rev-vdW-DF2 gives the surface reaction cyclo[CH(SiI)CHCHCHCH](ads) → Cp(ads) + SiI(ads) on tetragonal MoSi$_{2}$(112) with Si termination (remark: this method missed its lab check) an energy barrier for the surface reaction from the adsorbed initial state of 0.85 eV. RPBE//rev-vdW-DF2 predicts that the reaction acac* + N2H4* → Hacac* + NH2NH* on Mo(110) (Hacac: acetylacetone (enol), acac: acetylacetonate) (remark: not checked against measurements) has a surface reaction energy ΔE, each adsorbate in its own cell of 0.14 eV. rev-vdW-DF2 gives solid Rh(C12H21Si)(C2H4)2 (C12H21Si has SMILES Cc1c(C)c([Si](C)(C)C)[c-](C)c1C) (molecular crystal, space group P-1, 2 formula units per primitive cell) a mean bond length ⟨d(Rh–C)⟩ of 2.193 Å, a closest intermolecular H···H contact of 2.06 Å, a shortest intermolecular C···H distance of 2.80 Å, a closest intermolecular C···C contact of 3.47 Å and a shortest intermolecular Rh···C distance of 4.31 Å. HSE06 (partly with r2SCAN force constants) + T-matrix and Boltzmann transport gives the Be$_{\mathrm{Al}}$ defect in α-Al$_{2}$O$_{3}$ in R$\bar{3}$c (off-centre Be configuration, q = -1, n$_{def}$ = 1 × 10^20 cm^-3, phonon–electron scattering omitted, directional avg.) (remark: the same calculation in r2SCAN missed its lab check on dopants that give free carriers; the defect's scattering is probably a little low) a decrease in the lattice contribution to the thermal conductivity at 300 K of 12 % and a 300 K thermal resistivity rise due to defects of 3.8 m K/kW. r2SCAN-D4/SMD//B3LYP-D4 with 12 explicit outer waters predicts that the uptake of one H$_{2}$O molecule by [Ge(C$_{4}$H$_{4}$O$_{6}$)(OH)$_{2}$(H$_{2}$O)](aq) yielding [Ge(C$_{4}$H$_{4}$O$_{6}$)(OH)$_{3}$(H$_{2}$O)]⁻(aq) plus H⁺(aq) (ligand, in any protonation state: L-tartrate) (remark: the same calculation in ωB97M-V/SMD missed its lab check; the method's mean absolute error on like measurements is 2.6 log units) has a pK_a at 25 °C of -1.4. scalar-relativistic MP2 predicts that an isolated pair of neutral Rh and Cs atoms (lowest electronic state found, classical scattering by the repulsive part of the potential, by centre-of-mass energy) (remark: not checked against measurements; less sure, as one determinant describes the pair poorly; far from CCSD(T), as second order isn't enough) has a diffusion cross section at 300 eV of 3.52 Å², a diffusion cross section at 1000 eV of 2.01 Å² and a diffusion cross section at 3000 eV of 1.09 Å². r2SCAN+rVV10 predicts that a Si atom (in H7NSi3; bonded to 3 H and N, and to 2 W of the surface) of reacted trisilylamine (split into H8NSi3 (on W) and H (on W)) on adsorbate-free W (110) facet (θ = 0.88 nm⁻²) (remark: other products may be lower) has a shortest Si-H bond distance of 1.48 Å, a longest Si–H bond length of 1.70 Å, an internuclear distance of the silicon-nitrogen bond of 1.81 Å, a d(Si–W_surf) of 2.57 Å and a Δz above the uppermost heavy atom of the adsorbate-free surface of 2.0 Å. HSE06 on r2SCAN geometries gives an O atom (neighbours Zn at 1.94 Å (which has 4 O), In at 2.07 Å (6 O), In at 2.18 Å (6 O), In at 2.34 Å (6 O); 3.59 Å from the defect) at an O vacancy (charge +2; the missing O was bonded to 2 Ga and 1 Zn; nearest metals Zn at 1.9 Å, Ga at 2.1 Å, Ga at 2.7 Å, In at 3.6 Å and Ga at 3.8 Å) in InGaZnO$_{4}$ in the amorphous state (remark: such values missed their lab check; a learned potential made the glass; includes a lasting rearrangement of the glass) a ¹⁷O C_Q of -2.58 MHz and a quadrupolar asymmetry of 0.32. ωB97M-V/SMD//B3LYP-D4 with no outer waters predicts that aqueous [CrO2F4]²⁻ (octahedral, singlet) has a lowest Cr–F bond order (Wiberg) of 0.32, a WBI_max(Cr–F) of 0.48 and a Cr–O(oxo) Wiberg bond order of 1.87. PW6B95-D3(BJ)//ωB97X-D3(BJ) (ωB97X-V for some structures) gives the gas-phase reaction Ru(dmbd)(CO)2 + C6H5OH → RuH(OC6H5)(dmbd)(CO)2 (second reactant: a molecular model of a phenolic hydroxyl; surface modeled: an oxidised carbon mask, or a resist; dmbd: 2,3-dimethylbutadiene) (remark: not checked against measurements) an enthalpy change of the reaction at 298 K of 0.1 kJ mol⁻¹. ωB97M-V/SMD//B3LYP-D4 with 12 explicit outer waters predicts that the aqueous-phase conversion of [MoO$_{2}$(C$_{2}$O$_{4}$)(OH)(H$_{2}$O)]⁻ to [MoO$_{3}$(C$_{2}$O$_{4}$)(H$_{2}$O)]²⁻ with release of H⁺ (ligand, in any protonation state: oxalate) (remark: this method missed its lab check; the method's mean absolute error on like measurements is 1.6 log units) has a pK_a at 25 °C of 2.3 and a standard Gibbs free energy of reaction at 25 °C of 13.1 kJ mol⁻¹. GGA-PBEsol predicts that CsCl-structured RuAl(110) on both sides of 3.2 N atoms per square nanometre (written bottom/top, parallel close-packed rows) (remark: the same calculation in r2SCAN missed its lab check; an idealized interface; a lower structure may exist) has a W$_{sep}$ at the weakest cut of 4.36 J m⁻². RPBE on r2SCAN geometries gives Cu on N's site in TaN in P-6m2 (rich limits set by the pure elements or spontaneous vacancies, ignoring other compounds) (remark: not checked against measurements; may not be converged with the cell's size) a solution energy of Cu under Ta-rich conditions, relative to bulk Cu of 6.09 eV and a solution energy of Cu under N-rich conditions, relative to bulk Cu of 7.98 eV. rev-vdW-DF2 gives the reaction Ru(MeCp)* + H* → Ru* + MeCpH* on Ru(0001) (MeCpH: 1-methylcyclopentadiene) (remark: this method missed its lab check; the path may rise further; only an estimate, as no saddle converged) an activation barrier from reactants adsorbed at infinite separation of 1.36 eV. r2SCAN+rVV10 predicts that the band of the N-H stretch of hydrogen-bonded NH2 bonded to two Si (the higher in wavenumber of 2 such; one mode per cell) at the reacting site after the step N-H* + MoCl5 → N-MoCl4* + HCl on β-phase Si$_{3}$N$_{4}$ (0001) surface with areal densities of 6.0 NH$_{2}$/nm² and 6.0 NH/nm² (A$_{cell}$ = 1.5 nm²) (remark: the product may have lower forms) has a bond length averaged over the stretching bonds of 1.033 Å, a Cartesian interatomic force constant along the bond of 32.9 eV/Å² and a hydrogen-bonding distance r(H···N) of 1.91 Å. r²SCAN predicts that (111) cleavage with N occupying interstitial sites on the fracture plane in Al in Fm$\bar{3}$m (1 N per 4 primitive in-plane unit cells (planar density 3.63 × 10¹⁴ cm⁻²), electrically neutral cell, fracture plane between layers initially 2.30 Å apart) has a tensile stress across the cleavage plane when rigidly opened by 2.2 Å of 1.76 GPa. r2SCAN+rVV10 predicts that the reaction Si-H* + MoOCl4 → Si-Cl* + MoHOCl3 on Si(100)-(2×1), with one H on each dimer atom (1.18 nm² cell) has a Si-Cl distance of the bond formed in the reaction, in the product geometry of 2.08 Å. ωB97M-V without VV10//ωB97X-D3(BJ) predicts that gaseous InMe3(PH3) (name: trimethyl(phosphine)indium) (remark: not checked against measurements) has an average static electronic dipole polarizability of 16.3 Å^3. r²SCAN gives the C$_{\mathrm{i}}$ defect in alpha-quartz SiO$_{2}$ in P3$_{2}$21 (net charge 0 e) (remark: such values missed their lab check) an initial-state O 1s core-level binding-energy shift relative to the perfect crystal (single atom 3.2 Å from the defect center, lower value of the 2 inequivalent sites at that distance) of -0.19 eV, an initial-state chemical shift of the oxygen 1s binding energy, referenced to the perfect lattice, for the atom with the higher value of 2 distinct kinds lying 3.2 Å from the centre of the defect of 0.16 eV, an initial-state O 1s BE shift vs. pristine bulk (one atom, 3.3 Å from defect center) of 0.07 eV, an initial-state O 1s BE shift vs. pristine bulk (one atom, 3.4 Å from defect center) of 0.11 eV and an initial-state O 1s BE shift vs. pristine bulk (one atom, 4.8 Å from defect center) of -0.13 eV. B3LYP-D4/C-PCM with no outer waters predicts that Ga(C$_{2}$H$_{4}$N$_{4}$)(H$_{2}$O)$_{5}$³⁺ (aq) (octahedral, singlet, ligand bound by 1 ring N, protonated at ring N; ligand, in any protonation state: 3-amino-1,2,4-triazole) has a bond length r(O-H) at the H bearing the most positive charge of 0.974 Å, a zero-point energy (ZPE) of 543.6 kJ mol⁻¹ and a co-ordination number of the gallium centre of 6. PBE0-D3(BJ)//ωB97X-D3(BJ) gives the gas-phase dissociative electron attachment e⁻ + As(vinyl)2 → As(vinyl) + C2H3⁻ (remark: not checked against measurements) a 0 K thermochemical threshold energy of 2.55 eV. GGA-PBEsol predicts that a rutile cell of 8 TiO$_{2}$ formula units with substitution of 1 Al for Ti and 1 Cl for O (lowest-energy configuration found, relaxed at zero stress, space group Cm, ideal rutile axes a ≤ b, single domain, clamped, 0 K) (remark: the same calculation in r2SCAN+rVV10 missed its lab check; the cell is polar, so this may be a frozen ferroelectric's response; undoped rutile TiO2 comes out much too soft) has a Tr(ε$_{static}$)/3 of 69.1, a static ε$_{r}$ (E ∥ a) of 61.9, a static dielectric tensor component ε$_{bb}$ of 61.9 and a static dielectric tensor component ε$_{cc}$ of 83.4. DD-RSH-CAM gives the Fe$_{\mathrm{Si}}$ defect in zinc-blende GeSi (remark: this method missed its lab check on levels) a zero-phonon line (ZPL) for electron capture at q = 0 of 0.52 eV, a reorganization energy for electron capture by the q = 0 defect of 0.07 eV, an emission maximum assuming radiative electron capture by a center of charge 0 of 0.45 eV and an emission linewidth at 300 K for electron capture by the 0 charge state of 0.14 eV. ωB97M-V/SMD//B3LYP-D4 predicts that the aqueous cleavage of the Ti-N bond of Ti(OOH)(OH)2-NHTi(OH)3 (a cluster model of titanium nitride in peroxide) by HO2⁻ (keeping its O-O bond) (3 further explicit waters, etchant at 1 mol/L, a path on which the metal first binds the new group) (remark: this method missed its lab check; includes the metal's uptake of water; the metal may hold too few waters; forms with a further bridge, which can be much lower, were left out) has an electronic energy of the fourth transition structure (breaking of the Ti–N bond) measured from the reactants at infinite separation of -126.4 kJ mol⁻¹ and an electronic energy change from the isolated reactants to the product complex of -193.2 kJ mol⁻¹.